First-principles data

Randomly placed Al atoms on Ta sites in tantalum nitride (Fm-3m) (mean over directions with stationary atoms, defect-to-lattice-site ratio 5.8:100, or 12% of the tantalum positions) was studied in PBEsol + Kubo-Greenwood (remark: not checked against measurements; may be somewhat high, as the method gives the perfect crystal a resistivity too; the perfect host distorts too; part may come from the host's own distortion), where its electrical resistivity in the T → 0 limit equals 74.9 μΩ cm and its specific residual resistivity of the defects ρ_0/c equals 13 μΩ cm per % of sites. Randomly placed Cu atoms on Ru sites in ruthenium aluminide (Pm-3m) (mean over directions with stationary atoms, defect-to-lattice-site ratio 2.8:100, or 6% of the ruthenium positions) was studied in LDA + Kubo-Greenwood on PBEsol geometries (remark: not checked against measurements), where its electrical resistivity in the T → 0 limit equals 11.9 μΩ cm and its specific residual resistivity of the defects ρ_0/c equals 4.2 μΩ cm per % of sites. Within r2SCAN + Kubo-Greenwood on PBEsol geometries, randomly placed Si vacancies in titanium disilicide (Fddd) (mean over directions with stationary atoms, defect-to-lattice-site ratio 6.2:100, or 9% of the silicon positions) (remark: not checked against measurements) is found to have an electrical resistivity in the T → 0 limit of 111 μΩ cm and a specific residual resistivity of the defects ρ_0/c of 18 μΩ cm per % of sites. Within LDA + Kubo-Greenwood on PBEsol geometries, amorphous Al2Ti (melt-quenched, atoms at rest) (remark: the same calculation in r2SCAN missed its lab check on glasses; a learned potential made the glass) is found to have a resistivity at 0 K of 180 μΩ cm. Within PBEsol + Kubo-Greenwood, randomly placed C atoms on N sites in zirconium nitride (Fm-3m) (mean over directions with stationary atoms, defect-to-lattice-site ratio 5.8:100, or 12% of the nitrogen positions) (remark: not checked against measurements) is found to have an electrical resistivity in the T → 0 limit of 3.3 μΩ cm and a specific residual resistivity of the defects ρ_0/c of 0.57 μΩ cm per % of sites. Within r2SCAN + Kubo-Greenwood on PBEsol geometries, randomly placed Si atoms on Pd sites in palladium silicide (P-62m) (mean over directions with stationary atoms, defect-to-lattice-site ratio 12.2:100, or 18% of the palladium positions) (remark: not checked against measurements; part may come from the host's own distortion; the lattice partly rebuilt itself on relaxing; a cell changed shape, which a film might not allow) is found to have an electrical resistivity in the T → 0 limit of 163 μΩ cm and a specific residual resistivity of the defects ρ_0/c of 13 μΩ cm per % of sites. non-crystalline TiSi (melt-quench model, fixed atomic positions) was studied in LDA + Kubo-Greenwood on PBEsol geometries (remark: the same calculation in r2SCAN missed its lab check on glasses; a learned potential made the glass), where its resistivity at 0 K equals 197 μΩ cm. Within r2SCAN + Kubo-Greenwood on PBEsol geometries, non-crystalline W65C35 (melt-quench model, fixed atomic positions) (remark: this method missed its lab check on glasses; some light atoms bonded to each other; a learned potential made the glass) is found to have a resistivity at 0 K of 154 μΩ cm. Antisite disorder in CuAl (C2/m) (LRO parameter 0.90, ordered = 1, random = 0, no phonons, orientation-averaged) was studied in LDA + Kubo-Greenwood on PBEsol geometries (remark: not checked against measurements; over 15% unsure, as the sampled cells differ), where its electrical resistivity in the T → 0 limit equals 10.9 μΩ cm. Within r2SCAN + Kubo-Greenwood on PBEsol geometries, antisite disorder in RhSi (P213) (long-range order parameter 0.75, where 1 is ordered and 0 random, atoms at rest, averaged over directions) (remark: not checked against measurements; the true value may be far higher, owing to localization; may be somewhat high, as the method gives the perfect crystal a resistivity too; the host has few or slow carriers, so it may be off severalfold; the lattice partly rebuilt itself on relaxing; not fully relaxed) is found to have an electrical resistivity in the T → 0 limit of 323 μΩ cm. Randomly placed Mo atoms on Al sites in Mo3Al (Pm-3n) (mean over directions with stationary atoms, defect-to-lattice-site ratio 12.0:100, or 48% of the aluminum positions) was studied in LDA + Kubo-Greenwood on PBEsol geometries (remark: not checked against measurements), where its electrical resistivity in the T → 0 limit equals 78.8 μΩ cm and its specific residual resistivity of the defects ρ_0/c equals 6.6 μΩ cm per % of sites. amorphous Ir65Al35 (melt-quenched, atoms at rest) was studied in LDA + Kubo-Greenwood on PBEsol geometries (remark: the same calculation in r2SCAN missed its lab check on glasses; a learned potential made the glass), where its resistivity at 0 K equals 166 μΩ cm. Within LDA + Kubo-Greenwood on PBEsol geometries, randomly placed Ni atoms on Al sites in Ni2Al3 (P-3m1) (mean over directions with stationary atoms, defect-to-lattice-site ratio 12.0:100, or 20% of the aluminum positions) (remark: not checked against measurements) is found to have an electrical resistivity in the T → 0 limit of 63.6 μΩ cm and a specific residual resistivity of the defects ρ_0/c of 5.3 μΩ cm per % of sites. Within PBEsol + Kubo-Greenwood, non-crystalline CoSi (melt-quench model, fixed atomic positions) (remark: the same calculation in r2SCAN missed its lab check on glasses; the true value may be far higher, owing to localization; a learned potential made the glass) is found to have a resistivity at 0 K of 281 μΩ cm. Antisite disorder in palladium monosilicide (Pnma) (LRO parameter 0.75, ordered = 1, random = 0, no phonons, orientation-averaged) was studied in LDA + Kubo-Greenwood on PBEsol geometries (remark: not checked against measurements; a cell changed shape, which a film might not allow), where its electrical resistivity in the T → 0 limit equals 142 μΩ cm. Within PBEsol + Kubo-Greenwood, randomly placed interstitial O atoms in platinum silicide (Pnma) (defect-to-lattice-site ratio 12.0:100, frozen ions, orientationally averaged) (remark: not checked against measurements; the perfect host distorts too; part may come from the host's own distortion; the lattice partly rebuilt itself on relaxing; a cell changed shape, which a film might not allow; not fully relaxed) is found to have an electrical resistivity in the T → 0 limit of 270 μΩ cm and a specific residual resistivity of the defects ρ_0/c of 22 μΩ cm per % of sites. Within r2SCAN + Kubo-Greenwood on PBEsol geometries, randomly placed O atoms on C sites in titanium carbide (Fm-3m) (mean over directions with stationary atoms, defect-to-lattice-site ratio 5.8:100, or 12% of the carbon positions) (remark: not checked against measurements; the extrapolation to zero broadening is over 20% unsure) is found to have an electrical resistivity in the T → 0 limit of 52.7 μΩ cm and a specific residual resistivity of the defects ρ_0/c of 9.1 μΩ cm per % of sites. Randomly placed interstitial B atoms in aluminum (Fm-3m) (defect-to-lattice-site ratio 5.8:100, frozen ions, orientationally averaged) was studied in PBEsol + Kubo-Greenwood (remark: not checked against measurements), where its electrical resistivity in the T → 0 limit equals 14.1 μΩ cm and its specific residual resistivity of the defects ρ_0/c equals 2.4 μΩ cm per % of sites. Within PBEsol + Kubo-Greenwood, randomly placed Al vacancies in Re2Al (I4/mmm) (mean over directions with stationary atoms, defect-to-lattice-site ratio 6.2:100, or 19% of the aluminum positions) (remark: not checked against measurements; a cell changed shape, which a film might not allow) is found to have an electrical resistivity in the T → 0 limit of 52.4 μΩ cm and a specific residual resistivity of the defects ρ_0/c of 8.5 μΩ cm per % of sites. Within LDA + Kubo-Greenwood on PBEsol geometries, antisite disorder in HfSi2 (Cmcm) (long-range order parameter 0.76, where 1 is ordered and 0 random, atoms at rest, averaged over directions) (remark: not checked against measurements; the lattice partly rebuilt itself on relaxing) is found to have an electrical resistivity in the T → 0 limit of 169 μΩ cm. Within PBEsol + Kubo-Greenwood, non-crystalline Ru54Ta36N10 (melt-quench model, fixed atomic positions) (remark: the same calculation in r2SCAN missed its lab check on glasses; a learned potential made the glass) is found to have a resistivity at 0 K of 151 μΩ cm. Randomly placed S atoms on C sites in tantalum carbide (Fm-3m) (mean over directions with stationary atoms, defect-to-lattice-site ratio 2.9:100, or 6% of the carbon positions) was studied in LDA + Kubo-Greenwood on PBEsol geometries (remark: not checked against measurements), where its electrical resistivity in the T → 0 limit equals 29.7 μΩ cm and its specific residual resistivity of the defects ρ_0/c equals 10 μΩ cm per % of sites. Within r2SCAN + Kubo-Greenwood on PBEsol geometries, randomly placed Si atoms on Mo sites in molybdenum disilicide (I4/mmm) (mean over directions with stationary atoms, defect-to-lattice-site ratio 12.2:100, or 37% of the molybdenum positions) (remark: not checked against measurements; the host has few or slow carriers, so it may be off severalfold; the lattice partly rebuilt itself on relaxing) is found to have an electrical resistivity in the T → 0 limit of 213 μΩ cm and a specific residual resistivity of the defects ρ_0/c of 18 μΩ cm per % of sites. non-crystalline Ru80Si20 (melt-quench model, fixed atomic positions) was studied in LDA + Kubo-Greenwood on PBEsol geometries (remark: the same calculation in r2SCAN missed its lab check on glasses; a learned potential made the glass), where its resistivity at 0 K equals 124 μΩ cm. Randomly placed Al vacancies in scandium trialuminide (Pm-3m) (mean over directions with stationary atoms, defect-to-lattice-site ratio 2.9:100, or 4% of the aluminum positions) was studied in r2SCAN + Kubo-Greenwood on PBEsol geometries (remark: not checked against measurements), where its electrical resistivity in the T → 0 limit equals 29.7 μΩ cm and its specific residual resistivity of the defects ρ_0/c equals 10 μΩ cm per % of sites. Randomly placed Mo atoms on Si sites in trimolybdenum silicide (Pm-3n) (mean over directions with stationary atoms, defect-to-lattice-site ratio 3.1:100, or 12% of the silicon positions) was studied in PBEsol + Kubo-Greenwood (remark: not checked against measurements), where its electrical resistivity in the T → 0 limit equals 60.4 μΩ cm and its specific residual resistivity of the defects ρ_0/c equals 19 μΩ cm per % of sites. Within r2SCAN + Kubo-Greenwood on PBEsol geometries, randomly placed C atoms on Si sites in nickel monosilicide (Pnma) (mean over directions with stationary atoms, defect-to-lattice-site ratio 6.2:100, or 12% of the silicon positions) (remark: not checked against measurements; over 15% unsure, as the sampled cells differ) is found to have an electrical resistivity in the T → 0 limit of 57.0 μΩ cm and a specific residual resistivity of the defects ρ_0/c of 9.1 μΩ cm per % of sites. Antisite disorder in Al3Ir (P63/mmc) (long-range order parameter 0.00, where 1 is ordered and 0 random, atoms at rest, averaged over directions) was studied in PBEsol + Kubo-Greenwood (remark: not checked against measurements; the perfect host distorts too; the lattice partly rebuilt itself on relaxing; a cell changed shape, which a film might not allow; not fully relaxed), where its electrical resistivity in the T → 0 limit equals 195 μΩ cm. Randomly placed Si vacancies in tantalum disilicide (P6_222) (mean over directions with stationary atoms, defect-to-lattice-site ratio 3.2:100, or 5% of the silicon positions) was studied in PBEsol + Kubo-Greenwood (remark: not checked against measurements), where its electrical resistivity in the T → 0 limit equals 106 μΩ cm and its specific residual resistivity of the defects ρ_0/c equals 33 μΩ cm per % of sites. Within PBEsol + Kubo-Greenwood, amorphous Sc80Al20 (melt-quenched, atoms at rest) (remark: the same calculation in r2SCAN missed its lab check on glasses; a learned potential made the glass) is found to have a resistivity at 0 K of 214 μΩ cm. Randomly placed H atoms on N sites in ditungsten nitride (I4_1/amd) (mean over directions with stationary atoms, defect-to-lattice-site ratio 3.1:100, or 9% of the nitrogen positions) was studied in LDA + Kubo-Greenwood on PBEsol geometries (remark: not checked against measurements), where its electrical resistivity in the T → 0 limit equals 34.3 μΩ cm and its specific residual resistivity of the defects ρ_0/c equals 11 μΩ cm per % of sites. Randomly placed Ge atoms on Si sites in cobalt disilicide (Fm-3m) (mean over directions with stationary atoms, defect-to-lattice-site ratio 12.1:100, or 18% of the silicon positions) was studied in LDA + Kubo-Greenwood on PBEsol geometries (remark: not checked against measurements; the extrapolation to zero broadening is over 20% unsure; may be somewhat high, as the method gives the perfect crystal a resistivity too), where its electrical resistivity in the T → 0 limit equals 2.6 μΩ cm and its specific residual resistivity of the defects ρ_0/c equals 0.22 μΩ cm per % of sites.